[DFT (PBEsol)] B2 IrAl (space group Pm-3m, cubic), Cd-on-Al substitution, on 1 of 16 sublattice sites: density of states within about 0.4 eV of the Fermi level = 0.199 states/eV per atom
[DFT (PBE)] NiAs (space group Cmc21): density of states within about 0.4 eV of the Fermi level = 0.545 states/eV per atom
[rSCAN] FePtNi4 (space group P3m1, trigonal), Li-on-Ni substitution (next to 9 Ni and 3 Pt), 25% Li doping: density of states within about 0.4 eV of the Fermi level = 0.740 states/eV per atom, spin polarisation near the Fermi level = -59.69 %, net spin moment of the cell = 4.807 μB, largest spin moment on one atom = 2.887 μB
[r2SCAN meta-GGA] WTiSiGe (space group Pmm2, orthorhombic), neutral Ge-on-W antisite, 32 atoms/cell: density of states within about 0.4 eV of the Fermi level = 0.431 states/eV per atom
[DFT-LDA] L10 NiCu (space group P4/mmm) (remark: doubtful: the average over energy may be far from the value at the Fermi level itself, and can even change the other way): density of states within about 0.4 eV of the Fermi level = 1.070 states/eV per atom
[r2SCAN meta-GGA] beta-Sn (space group I41/amd), Al substituting for Sn, 12.5% Al: density of states within about 0.4 eV of the Fermi level = 0.459 states/eV per atom
[DFT-LDA] ordered TiSi0.5Ge0.5 (space group P2_1/m, monoclinic), neutral Ti vacancy defect (site 4 of 4), 32 atoms/cell: density of states within about 0.4 eV of the Fermi level = 0.490 states/eV per atom
[DFT-LDA] Hf4Al2CN (space group P-3m1, trigonal), neutral C vacancy defect, 32 atoms/cell: density of states within about 0.4 eV of the Fermi level = 0.409 states/eV per atom
[DFT (PBE)] Si2CGe (space group Cm, monoclinic), Sb-on-Ge substitution (site 3 of 4), on 1 of 8 sublattice sites: density of states within about 0.4 eV of the Fermi level = 0.161 states/eV per atom
[DFT (PBEsol)] hexagonal WN (space group P-6m2, hexagonal), neutral N vacancy defect, 36 atoms/cell: density of states within about 0.4 eV of the Fermi level = 0.459 states/eV per atom
[r2SCAN+rVV10] Ti2TaNbRu4 (space group R-3m): density of states within about 0.4 eV of the Fermi level = 1.032 states/eV per atom
[DFT (PBEsol)] GeSi4C (space group P3m1): density of states within about 0.4 eV of the Fermi level = 0.136 states/eV per atom
[DFT (PBE)] ordered Ta0.5Nb0.5N (space group Pmma, orthorhombic): density of states within about 0.4 eV of the Fermi level = 0.183 states/eV per atom
[rev-vdW-DF2] YTiSi (space group P4/nmm, tetragonal), vanadium-on-Ti substitution, 25% V doping: density of states within about 0.4 eV of the Fermi level = 1.039 states/eV per atom
[DFT (PBEsol)] Li15Si4 (space group I-43d, cubic), Ge-on-Si substitution, on 1 of 8 sublattice sites (remark: doubtful): density of states within about 0.4 eV of the Fermi level = 0.247 states/eV per atom
[DFT (PBEsol)] Ti2CuAl (space group P4/mmm, tetragonal), neutral Cu vacancy defect, 32 atoms/cell: density of states within about 0.4 eV of the Fermi level = 1.105 states/eV per atom, net spin moment of the cell = 0.001 μB, largest spin moment on one atom = 0.000 μB